With transition-state theory on r2SCAN+rVV10 (no better than guessing on published processes), we obtain for the initial uptake of MoCl5 with no inhibitor on bare Mo(110) versus amorphous Si3N4 with 4.3 F and 4.3 NH per nm² (10 Pa precursor partial pressure) (remark: this method missed its lab check on sticking probabilities; first steps on ideal surfaces, not a film's selectivity; one patch of a glass that a learned potential made; the limits are for a further step that takes 1 s or no time; the slab has a lower form; this approach missed its lab check on selectivity; uptake on Mo(110) may be too high) a lower limit of log10 of the uptake rate on Mo(110) over that on fluorinated Si3N4 (250 °C) of 0.5, a lower limit of log10 of the uptake rate on Mo(110) over that on fluorinated Si3N4 (400 °C) of 1.3, a lower limit of log10 of the uptake rate on Mo(110) over that on fluorinated Si3N4 (550 °C) of 1.8, a upper limit of log10 of the uptake rate on Mo(110) over that on fluorinated Si3N4 (250 °C) of 3.7, a upper limit of log10 of the uptake rate on Mo(110) over that on fluorinated Si3N4 (400 °C) of 3.8 and a upper limit of log10 of the uptake rate on Mo(110) over that on fluorinated Si3N4 (550 °C) of 3.9.